{"formula": "Y-Sc-Cu compound Y2ScCu3", "sg": "P4/mmm, No. 123", "case": "(101) surface plane, 12.7 Å film", "xc": "DFT-r2SCAN", "density of states within about 0.2 eV of the Fermi level [states/eV per atom]": 0.646}
{"formula": "Zr2TaGe2", "sg": "P4/mbm", "case": "neutral Ta vacancy, 40-atom cell, from the pure elements", "xc": "MS0", "remark": "doubtful: it includes the strain energy of another functional's geometry", "defect formation energy [eV]": 2.43}
{"formula": "Sc3GaO6", "sg": "R-3", "case": "Cd substituting for Sc, 1 in 12", "xc": "DFT-PBEsol", "net spin moment of the cell [μB]": 1, "largest spin moment on one atom [μB]": 0.212}
{"formula": "Sc11Ti2Cu13O26 (scandium titanium copper oxide)", "sg": "P-1, No. 2", "case": "close pair", "xc": "r2SCAN0", "computed gap between filled and empty levels [eV]": 3.549, "net spin moment of the cell [μB]": 2, "largest spin moment on one atom [μB]": 0.786}
{"formula": "A15 V3Ge", "sg": "Pm-3n, No. 223", "xc": "MS2", "density of states within about 0.4 eV of the Fermi level [states/eV per atom]": 1.211}
{"formula": "Rh-In-Al compound Rh5InAl4", "sg": "P4/mmm, No. 123", "case": "(101) surface plane, 8.7 Å film", "xc": "DFT-PBEsol", "surface energy [J/m2]": 2.56}
{"formula": "Hf-Zr-Zn compound HfZr2Zn3", "sg": "P4/mmm, No. 123", "xc": "r2SCAN-L", "density of states within about 0.2 eV of the Fermi level [states/eV per atom]": 0.245}
{"formula": "Heusler MnPd2In", "case": "(110) surface plane, 8.9 Å film", "xc": "DFT-r2SCAN", "work function [eV]": 4.48}
{"formula": "Sn3Si5C2Ge6", "sg": "P1, No. 1", "case": "indium-on-tin substitution (next to 1 C), 1 in 6", "xc": "DFT-HSE06", "computed gap between filled and empty levels [eV]": 0.000}
{"formula": "Zr-Nb-Bi compound Zr6NbBi", "sg": "Amm2, No. 38", "xc": "DFT-r2SCAN", "volume [Å³/atom]": 22.7}
{"formula": "In4GaAl3N8 (indium gallium aluminum nitride)", "sg": "Pm, No. 6", "case": "scandium-on-indium substitution (site 2 of 4), 1 in 8", "xc": "DD-r2SCANH", "computed widest gap near the Fermi level [eV]": 2.729, "computed gap between filled and empty levels [eV]": 2.729}
{"formula": "SrLaGe4 (strontium lanthanum germanide)", "sg": "I-4m2, No. 119", "case": "(100) surface plane, 6.7 Å film", "xc": "PET-OMAD-S (machine-learned potential)", "surface energy [J/m2]": 0.64}
{"formula": "lithium niobite (LiNbO2)", "case": "magnesium-on-niobium substitution, 1 in 8", "xc": "DFT-PBEsol", "remark": "doubtful", "substitution energy [eV]": 1.97}
{"formula": "CaPt2AlGe", "sg": "P4/nmm", "case": "(100) surface, 8.2 Å film", "xc": "DFT-r2SCAN", "density of states within about 0.2 eV of the Fermi level [states/eV per atom]": 0.456}
{"formula": "LaN2 (lanthanum nitride)", "sg": "I4/mmm, No. 139", "case": "neutral native lanthanum interstitial, 24-atom cell", "xc": "DFT-PBEsol", "density of states within about 0.4 eV of the Fermi level [states/eV per atom]": 0.461}
{"formula": "Sr2VN3 (strontium vanadium nitride)", "sg": "C2/c, No. 15", "case": "(001) surface plane, 12.2 Å film", "xc": "PET-OMAD-S (machine-learned potential)", "surface energy [J/m2]": 1.00}
{"formula": "Fe-Ga compound Fe5Ga3", "sg": "Cmmm, No. 65", "xc": "DFT-PBEsol", "density of states within about 0.4 eV of the Fermi level [states/eV per atom]": 0.876, "spin polarisation near the Fermi level [%]": -56.79, "largest spin moment on one atom [μB]": 2.055}
{"formula": "K3B6O10Cl", "sg": "R3m, No. 160", "case": "barium-on-potassium substitution, 1 in 9", "xc": "DFT-PBEsol", "net spin moment of the cell [μB]": 1, "largest spin moment on one atom [μB]": 0.107}
{"formula": "InGaS2", "sg": "C2/c", "xc": "DFT-HSE06", "volume [Å³/atom]": 25.7}
{"formula": "Ti-Ag-Zn compound Ti4AgZn", "sg": "P4/mmm, No. 123", "case": "(110) surface plane, 8.3 Å film", "xc": "DFT-r2SCAN", "work function [eV]": 4.21}
{"formula": "Hf3ZrS8 (hafnium zirconium sulfide)", "sg": "R-3m, No. 166", "case": "nanosheet, 2 layers", "xc": "DFT (LDA)", "electron affinity [eV]": 5.55}
{"formula": "Ga6N2As3Sb", "sg": "Pmm2, No. 25", "xc": "optB88-vdW", "density of states within about 0.4 eV of the Fermi level [states/eV per atom]": 0.087}
{"formula": "Cs4AgI3 (cesium silver iodide)", "sg": "Cmmm, No. 65", "case": "zinc-on-silver substitution, 1 in 4", "xc": "DFT-PBEsol", "remark": "doubtful: two programs disagree under PBEsol", "largest spin moment on one atom [μB]": 0.312}
{"formula": "InCrS3 (indium chromium sulfide)", "case": "nanosheet", "xc": "HSEsol", "computed widest gap near the Fermi level [eV]": 2.104, "computed gap between filled and empty levels [eV]": 2.104, "largest spin moment on one atom [μB]": 3.100}